formula	system	method	remark	result
amorphous SiO2 surface with an OH density of 4.1 nm⁻²	reaction O-H* + O-HfCl3* → (O)2HfCl2* + HCl (later ligand exchange; following O-H* + HfCl4 → O-HfCl3* + HCl; the grafted Hf is bonded to one O and one OH of the surface), in-plane supercell area 1.45 nm²	ωB97M-V//r2SCAN+rVV10	r2SCAN+rVV10 missed its lab check on barriers; a higher saddle may lie on the way; one patch of a glass that a learned potential made	activation energy barrier (E_a) 0.57 eV; reverse reaction barrier relative to the adsorbed product state 0.12 eV; overall barrier height, largest energy difference between any state and a later, higher one, counting desorption 0.84 eV
otherwise clean GaAs(001)-β2(2×4) surface	reaction C2H5* → H* + C2H4(g) (β-hydride elimination; the group's β H atom goes to a surface Ga atom that is bonded to its site) at the two atoms of one dimer (As-C2H5 and bare As), for a top dimer in a 2.55 nm² periodic cell	r2SCAN+rVV10	not checked against measurements; the saddle covers only part of the step	activation energy barrier (E_a) 1.62 eV; reverse reaction barrier measured from an intermediate 0.46 eV
GaN(0001):H	reaction Ga(CH3)3(g) + H* → Ga(CH3)2* + CH4(g) (exchange with a surface group; the molecule's C atom bonds to the surface group's H atom, and the rest of the molecule stays on the surface) at a surface Ga atom, 75% H coverage of the top-layer atoms, lateral cell area 1.05 nm²	HSE06-D3(BJ)//r2SCAN+rVV10	not checked against measurements; other bonds change too	activation barrier from the start of the path 2.42 eV; saddle-point energy relative to the separated reactants 0.93 eV
bare Cu(111) slab	reaction HfCp(NMe2)3 → Hf(C5H5)(NMe2)2* + NMe2* (HfCp(NMe2)3 = (cyclopentadienyl)tris(dimethylamido)hafnium), in-plane cell area 0.88 nm²	optB88-vdW//r2SCAN+rVV10	r2SCAN+rVV10 missed its lab check on barriers; crowded by its periodic images	activation barrier from the adsorbed state 0.61 eV; E_TS − E(separated reactants) -0.40 eV
clean Si(001)-2x1	reaction GeH4(g) → GeH3* + H* (dissociative adsorption) at neighbouring atoms of two dimers in one row (bare Ge and bare Ge), in-plane supercell area 2.36 nm²	r2SCAN+rVV10	this method missed its lab check on barriers; a state with two lone dangling bonds may have a lower, spin-polarized form	activation energy from the adsorbed state 0.55 eV; saddle-point energy relative to the separated reactants 0.17 eV; backward reaction barrier 1.83 eV; overall kinetic barrier (largest cumulative energy climb between any state and a later one) 0.55 eV
Si(111) surface with each topmost Si atom bonded to one H atom	etch step (*Si)SiHCl2 + HF(g) + H2O(g) → *SiH + H2O(g) + SiHCl2F(g) (HF breaking the last Si-Si back bond, with H2O as the proton's relay), A_cell = 1.15 nm²	HSE06-D3(BJ)//r2SCAN+rVV10 with a CCSD(T) cluster correction	r2SCAN+rVV10 missed its lab check on barriers; a lower path may exist	activation energy from the adsorbed state 2.35 eV; relative TS energy (separated reactants = 0) 1.68 eV; activation energy of the reverse reaction starting from the adsorbed products 3.17 eV
amorphous TiO2 surface with an OH density of 4.1 nm⁻²	reaction O-H* + MoO2Cl2 → O-MoO2Cl* + HCl, in-plane cell area 1.46 nm²	optB88-vdW//r2SCAN+rVV10	r2SCAN+rVV10 missed its lab check on barriers; a higher saddle may lie on the way; one patch of a glass that a learned potential made	activation barrier from the adsorbed state 0.49 eV; E_TS − E(separated reactants) -0.78 eV
clean (100) surface of TiN	reaction Ru(tmm)(CO)3 → Ru(tmm)(CO)2* + CO* (Ru(tmm)(CO)3 = tricarbonyl(trimethylenemethane)ruthenium), in-plane cell area 1.16 nm²	rev-vdW-DF2//r2SCAN+rVV10	r2SCAN+rVV10 missed its lab check on barriers	activation barrier from the adsorbed state 0.74 eV; E_TS − E(separated reactants) -0.30 eV
β-Si3N4(0001) surface with 6.0 NH2/nm² and 6.0 NH/nm²	reaction N-H* + SiPh(OMe)3 → N-SiPh(OMe)2* + MeOH (first ligand exchange), in-plane supercell area 1.50 nm²	rev-vdW-DF2//r2SCAN+rVV10	r2SCAN+rVV10 missed its lab check on barriers; a higher saddle may lie on the way	activation energy from the adsorbed state 1.08 eV; saddle-point energy relative to the separated reactants 0.41 eV; reverse reaction barrier relative to the adsorbed product state 0.93 eV; overall barrier height, largest energy difference between any state and a later, higher one, counting desorption 1.08 eV
hydroxylated m-ZrO2(-111) with 4.5 bridging OH/nm²	reaction HfCp2Cl2 → Hf(C5H5)2Cl* + Cl* (HfCp2Cl2 = dichlorobis(cyclopentadienyl)hafnium), in-plane cell area 1.33 nm²	HSE06-D3(BJ)//r2SCAN+rVV10	r2SCAN+rVV10 missed its lab check on barriers; includes a rearrangement of the surface	activation barrier from the adsorbed state 0.18 eV
AlN(0001) surface terminated by NH2 on three quarters of the top Al and by NH3 on the remaining quarter	reaction N-H* + butanal → N-(butanal·H)*, in-plane cell area 1.00 nm²	ωB97M-V//r2SCAN+rVV10	r2SCAN+rVV10 missed its lab check on barriers; a lower, reacted state exists; the polar slab has an unscreened field	activation barrier from the adsorbed state 0.90 eV
clean Si0.25Ge0.75(001)-(2×1) strained to Si (−3.0%)	reaction PH3(g) → PH2* + H* (dissociative adsorption) at the two atoms of one dimer (bare Si and bare Si), in-plane supercell area 2.36 nm²	r2SCAN+rVV10	this method missed its lab check on barriers; one random arrangement of the alloy	activation energy from the adsorbed state 0.72 eV; saddle-point energy relative to the separated reactants -0.50 eV; backward reaction barrier 1.81 eV